Calculated properties

| Crystal | Symmetry | Theory | Remark | Electron effective mass [m0] |
|---|---|---|---|---|
| Sr2AgP | R-3m | HSE06 hybrid DFT | - | 0.25 |
| K5H4F | C2/m | HISS | doubtful | 0.65 |